First-principles data

Within DFT-PBEsol, rhombohedral HfMnCu$_3$Zn (R3m, rhombohedral) (remark: not the ground state; doubtful: the cell and its end members may not have kept one structure) is found to have a ΔE$_{mix}$ vs. F$\bar{4}$3m HfCu$_4$Zn and F$\bar{4}$3m HfMn$_4$Zn of 138.2 meV atom⁻¹.